First-principles data

According to HSE06 hybrid DFT, ZnAlSbTe (Pca21) (temperature: 300) has a lattice thermal cond. κ_latt ∥ c (T = 300 K, HSE06, Boltzmann eq.) of 12.54 W m-1 K-1. According to r²SCAN+rVV10, a (110) slab of Cs2(O2)Br (C2/m, No. 12) has a surface energy per unit area of 0.22 J m⁻². At the r2SCAN meta-GGA level, Hf4CdC3 (P6_3/mmc, No. 194) shows a density ρ of 11.90 g/cc, a decomposition energy ΔEd (compound minus competing phases) of 0 meV per atom, a cohesive energy of the solid of 7.05 eV atom⁻¹ and a N(EF) of 0.20 per eV per atom. According to Boltzmann equation in r²SCAN, mullite-type Al5O6(BO3) has a proportion of κL due to wave-like phonon tunnelling at room temperature (Boltzmann equation, r2SCAN) of 7.62 %, a ratio of maximum to minimum directional lattice thermal conductivity at room temperature from the Boltzmann transport equation with the r2SCAN functional of 1.63, a minimum over directions of the lattice thermal conductivity κl at room temperature from r2SCAN Boltzmann transport of 6.95 W m-1 K-1, a mean ratio of phonon line width to phonon frequency at room temperature (DFT-BTE, r2SCAN) of 1.14 %, an average lattice thermal conductivity at room temperature from the Boltzmann transport equation with r2SCAN of 9.27 W m-1 K-1 and an isotropically averaged lattice contribution to the thermal conductivity for a crystallite size of 20 nm at room temperature (DFT, r2SCAN) of 3.6 W m-1 K-1. Measurements on it find a thermal conductivity of 4.96 W/(m K) (ceramic, 298 K, 99% dense). At the r²SCAN+rVV10 level, Ho10In3Bi3 (P-62m) (remark: 4f moments left out; the magnetic order is undecided) shows a largest local moment of 0.07 μB, a saturation magnetisation μ_0M_s of 0.02 T, a modulus of the electron spin polarization P(EF) of 16 % and a ferromagnetic stabilization energy relative to the lowest competing magnetic order of 1 meV per magnetic atom. At the r2SCAN meta-GGA level, Sr3LaSi8 (P-4m2) shows a hardening of the highest Raman-active phonon for 1% linear compression of 10.8 cm^-1. According to r2SCAN meta-GGA, Hf3MoZn2 (P-3m1, No. 164) has a 300 K resistivity of 8-nm-wide square nanowires calculated with the r²SCAN functional of 67.9 uOhm cm. At the r²SCAN+rVV10 level, La3ZnCl3 (I4_132, No. 214) shows a density ρ of 4.68 g/cc, a decomposition energy ΔEd (compound minus competing phases) of 71 meV per atom, a cohesive energy of the solid of 4.30 eV atom⁻¹ and a N(EF) of 0.67 per eV per atom.